Computed values

We ran r²SCAN on HfZrSi<sub>3</sub> [Cc] (-3.6% biaxial strain in the (001) plane) and found that its maximum distance from Si to its first-shell neighbors is 3.489 Å and its perpendicular strain ε<sub>⊥</sub> along the (001) normal is 6.589 %.

We ran GGA-PBE on SnSiO<sub>4</sub> [C2] (at 4.5 GPa) and found that its maximum distance from Si to its first-shell neighbors is 1.641 Å and its change in cell volume is -17.45 %.

We ran GGA-PBEsol on FeB-type TiSi [Pnma] (+1% biaxial strain in the (001) plane) and found that its maximum distance from Si to its first-shell neighbors is 2.748 Å and its perpendicular strain ε<sub>⊥</sub> along the (001) normal is -0.489 %.

We ran GGA-PBEsol on HfZrNb<sub>2</sub>Si<sub>4</sub> [Pmmm] (at 3 GPa) and found that its maximum distance from Si to its first-shell neighbors is 3.018 Å and its change in cell volume is -2.002 %.